Calculated properties

## SrCO3 in R3m, +2% uniaxial strain along [1-100], other dimensions held
DFT-PBEsol results
calculated direct band gap: 4.606 eV

## Na2InGaH4 in Amm2, under uniaxial strain of +1.6% in the [001] direction
PET-OMat-S (machine-learned potential) results
remark: without LO-TO splitting
highest optical phonon frequency at Γ: 1585 cm-1

## CaMnSe2O8 in C2/m, in the unit cell of CaMnS2O8
r2SCAN0 results
magnetic moment: 0.42 μ_B/atom

## HfV3C4 in Pm-3m
DFT-r2SCAN results
ν_VRH: 0.213
longitudinal acoustic velocity (polycrystalline average): 8.382 km/s
S-wave velocity of the polycrystalline material: 5.060 km/s
θD from elastic constants: 776.0 K

## KLaO2 in P6_3/mmc
DFT-PBEsol results
remark: without LO-TO splitting
highest optical phonon frequency at Γ: 433 cm-1

## Mg2NiAu in Fm-3m
DFT-r2SCAN results
density of states within about 0.2 eV of the Fermi energy: 0.414 states/eV per atom
⟨vF⟩: 8.339 10⁵ m/s
direction-averaged Drude plasma frequency: 7.321 eV
ρ × λ (directional average): 8.210 10⁻¹⁶ Ω m²

## La2Sr2S3OCl2 in Pm
MACE-MPA-0 (machine-learned potential) results
Voigt–Reuss–Hill shear modulus: 6.98 GPa
Young's modulus (Voigt–Reuss–Hill average): 18.12 GPa
ν_VRH: 0.298
longitudinal acoustic velocity (polycrystalline average): 2.933 km/s
S-wave velocity of the polycrystalline material: 1.572 km/s
θD from elastic constants: 156.3 K

## Zn4Hg2Se4TeS in Cm
Stillinger-Weber (force field) results
bulk modulus B0: 69 GPa

## Pt4Rh6LiAu in I4/mmm
MACE-MPA-0 (machine-learned potential) results
bulk modulus B0: 188 GPa

## Zr2Mg in I4/mmm
DFT-PBEsol results
basal-plane resistivity scaling figure of merit (ρ0λ): 12.76 10⁻¹⁶ Ω m²
ρλ figure of merit for c-axis transport: 21.77 10⁻¹⁶ Ω m²

## SrNb2Pt2 in I4/mmm
DFT-PBEsol results
ΔEf: -0.30 eV atom⁻¹

## HgSc4As4S in R3m
HISS results
conduction-band effective mass: 0.38 mₑ

## ordered Mg0.25Zn0.75O in P-4m2, in the unit cell of CdZn3O4
vdW-DF2 results
lowest zone-center optical phonon frequency (negative if imaginary): 103.0 cm-1

## AlB3Sb3As in Pm
DFT-r2SCAN results
mean bond length at the B site for 4-fold coordination: 2.280 Å

## Ge7S5Se2 in R-3m
DFT-PBEsol results
remark: without LO-TO splitting
highest optical phonon frequency at Γ: 253 cm-1

## Mg4ZnSe5 in R3m, on the lattice of Mg4ZnS5
DFT-HSE06 results
average nearest-neighbor distance: 2.422 Å
average Se-site bond length (4 nearest neighbors): 2.432 Å

## TaAu in Pm-3m, SL with (m, n) = (1, 1)
SCAN results
density of states within about 0.4 eV of the Fermi energy: 1.046 states/eV per atom

## TaPtSe3Te in Cm, -3.6% biaxial strain in the (100) plane
rVV10 results
cell volume per atom: 23.7 Å^3/atom

## Pd8Al in I4/mmm
optPBE-vdW results
ΔEf: -0.30 eV atom⁻¹

## BeZn3SeTeS2 in Pmm2
r2SCAN+D3(BJ) results
conduction-band effective mass: 0.26 mₑ

## Ba3Mg3SbAs2H3 in R3
r2SCAN+D3(BJ) results
remark: doubtful: it includes the strain energy of another functional's geometry
ΔEf: -0.98 eV atom⁻¹

## BaMg2AgZn in I4mm
SOGGA results
cell volume per atom: 25.1 Å^3/atom

## GeSi5 in I-4m2, under uniaxial strain of -2.4% in the [001] direction
rev-vdW-DF2 results
cell volume per atom: 20.5 Å^3/atom

## CrNb in Pm-3m
mBEEF results
density of states within about 0.2 eV of the Fermi energy: 0.802 states/eV per atom
⟨vF⟩: 5.843 10⁵ m/s